Task: estimate the HSE06 on r2SCAN geometries result for an In atom (bonded to 5 O; to 6 O without the defect; 2.70 Å from the defect) at an O vacancy (charge +2; the missing O was bonded to 3 In; nearest metals In at 2.3 Å, In at 2.6 Å, In at 2.7 Å, Ga at 2.8 Å and Ga at 3.1 Å) in amorphous InGaZnO4 generated with a cooling rate of 3 K/ps (remark: such values missed their lab check, which had only other elements; a learned potential made the glass).
Answer: indium-115 quadrupolar coupling C_Q -175 MHz

Q: What does LAK on r2SCAN geometries give for an In atom (bonded to 5 O and 1 H; to 6 O without the defect; 2.14 Å from the defect) at an O vacancy holding two H (charge 0; as two H on metals; the missing O was bonded to 3 In and 1 Zn; nearest metals In at 2.0 Å, In at 2.2 Å, In at 2.3 Å, Zn at 3.1 Å and Ga at 3.6 Å) in amorphous In-Ga-Zn-O (In:Ga:Zn = 2:1:1) (remark: such values missed their lab check, which had only other elements; a learned potential made the glass; the sign means little, as η is near 1)?
A: The indium-115 quadrupolar coupling C_Q is 180 MHz.

Q: What does LAK on r2SCAN geometries give for an In atom (bonded to 5 O at 2.10 to 2.29 Å) in amorphous oxide of In and Ga in the atomic ratio 1:2 (pristine, quenched model 2) (remark: such values missed their lab check, which had only other elements; a learned potential made the glass)?
A: The indium-115 quadrupolar coupling C_Q is 272 MHz.

Task: estimate the HSE06 on r2SCAN geometries result for an In atom (bonded to 6 O; 3.73 Å from the defect) at an O vacancy (charge 0; the missing O was bonded to 3 In; nearest metals In at 1.7 Å, In at 2.0 Å, In at 2.1 Å, In at 3.7 Å and In at 3.7 Å) in amorphous In-Ga oxide (In:Ga = 3:1) (remark: such values missed their lab check, which had only other elements; a learned potential made the glass; the structure isn't a minimum in HSE06; it may ionize in a larger cell).
Answer: indium-115 quadrupolar coupling C_Q -249 MHz

Q: What does HSE06 on r2SCAN geometries give for an In atom (bonded to 5 O; 1.98 Å from the defect) at an O vacancy (charge +2; the missing O was bonded to 1 In and 3 Zn; nearest metals Zn at 1.7 Å, In at 2.0 Å, Zn at 2.6 Å, Zn at 3.1 Å and Zn at 3.2 Å) in amorphous In-Zn oxide (In:Zn = 1:3) (remark: such values missed their lab check, which had only other elements; a learned potential made the glass; the sign means little, as η is near 1)?
A: The indium-115 quadrupolar coupling C_Q is 65 MHz.

Task: estimate the HSE06 on r2SCAN geometries result for an In atom (bonded to 6 O; 3.84 Å from the defect) at an O vacancy holding one H (charge -1; as H on metal; the missing O was bonded to 4 In; nearest metals In at 1.7 Å, In at 1.9 Å, In at 2.2 Å, In at 3.1 Å and In at 3.7 Å) in amorphous In-Ga-Zn oxide (In:Ga:Zn = 10:1:1) (remark: such values missed their lab check, which had only other elements; a learned potential made the glass; it may ionize in a larger cell; metals trap two of the electrons, and in HSE06 such forms are almost never as stable as charge +1).
Answer: indium-115 quadrupolar coupling C_Q -145 MHz

Q: What does HSE06 on r2SCAN geometries give for an In atom (bonded to 6 O at 2.09 to 2.39 Å) in amorphous In-Ga-Zn-O (In:Ga:Zn = 2:2:1) (pristine, quenched model 6) (remark: such values missed their lab check, which had only other elements; a learned potential made the glass)?
A: The indium-115 quadrupolar coupling C_Q is 235 MHz.

Q: What does HSE06 on r2SCAN geometries give for an In atom (bonded to 6 O; to 5 O without the defect; 2.89 Å from the defect) at interstitial H (charge +1; as a hydroxyl; nearest metals Ga at 2.5 Å, Ga at 2.6 Å, In at 2.9 Å, In at 3.3 Å and Zn at 3.5 Å) in amorphous In-Ga-Zn-O (In:Ga:Zn = 1:3:2) (remark: such values missed their lab check, which had only other elements; a learned potential made the glass)?
A: The indium-115 quadrupolar coupling C_Q is -272 MHz.

Task: estimate the LAK on r2SCAN geometries result for an In atom (with a share of the trapped electrons; neighbours O at 2.11, 2.19, 2.27 and 2.34 Å; nearest metal Zn at 2.88 Å; 1.99 Å from the defect) at an O vacancy (charge 0; the missing O was bonded to 2 In and 2 Zn; nearest metals Zn at 1.7 Å, In at 2.0 Å, Zn at 2.3 Å, In at 2.5 Å and In at 3.2 Å) in amorphous In-Ga-Zn-O (In:Ga:Zn = 3:1:2) (remark: such values missed their lab check, which had only other elements; a learned potential made the glass; it may ionize in a larger cell).
Answer: indium-115 quadrupolar coupling C_Q -230 MHz and EFG asymmetry parameter η 0.32

Q: What does HSE06 on r2SCAN geometries give for an In atom (bonded to 5 O and 1 H; to 5 O without the defect; 1.92 Å from the defect) at interstitial H (charge -1; as H on metal; nearest metals In at 1.8 Å, In at 1.9 Å, Zn at 2.9 Å, In at 3.0 Å and Zn at 3.4 Å) in amorphous oxide of In and Zn in the atomic ratio 2:1 (remark: such values missed their lab check, which had only other elements; a learned potential made the glass; usually not the lowest form at this charge)?
A: The indium-115 quadrupolar coupling C_Q is 67 MHz.

Q: What does HSE06 on r2SCAN geometries give for an In atom (bonded to 6 O; 2.64 Å from the defect) at interstitial H (charge +1; as a hydroxyl; nearest metals In at 2.6 Å, In at 2.6 Å, In at 2.7 Å, In at 2.8 Å and Zn at 3.5 Å) in amorphous In-Ga-Zn-O (In:Ga:Zn = 5:1:6) (remark: such values missed their lab check, which had only other elements; a learned potential made the glass; includes a lasting rearrangement of the glass)?
A: The indium-115 quadrupolar coupling C_Q is -232 MHz.

Q: What does DFT (r2SCAN) give for an In atom (bonded to 6 O; 2.74 Å from the defect) at interstitial H (charge -1; as a hydroxyl; nearest metals In at 2.5 Å, In at 2.6 Å, In at 2.7 Å, Zn at 2.8 Å and In at 2.8 Å) in amorphous In-Ga-Zn oxide (In:Ga:Zn = 3:1:1) (remark: such values missed their lab check, which had only other elements; a learned potential made the glass; metals trap two of the electrons, and in HSE06 such forms are almost never as stable as charge +1; includes a lasting rearrangement of the glass)?
A: The indium-115 quadrupolar coupling C_Q is 125 MHz and the EFG asymmetry parameter η is 0.81.